Simulation summary

compound  method  remark  result
single adatom of Au at a step of type A (square microfacet) on Pt(111)  transition-state theory on r2SCAN+rVV10 with PBEsol's prefactor  this method missed its lab check on barriers; the slab's magnetism may be an artefact; the prefactor is assumed, and may be tenfold off  exchange rate per path for step descent at 25 °C 16 s⁻¹; exchange rate per path for step descent at 100 °C 2500 s⁻¹; exchange rate per path for step descent at 250 °C 800000 s⁻¹; exchange rate per path for step descent at 400 °C 2e+07 s⁻¹
a single Rh adatom at an A step (with a square microfacet), with Sn in every second site of its edge, of Rh(111)  transition-state theory on PBEsol  the same calculation in r2SCAN+rVV10 missed its lab check on barriers; the added element's arrangement is assumed; the prefactor is assumed, and may be tenfold off; only a scale, as the barrier is under 3 kT  exchange rate per path for step descent at 400 °C 2.4e+11 s⁻¹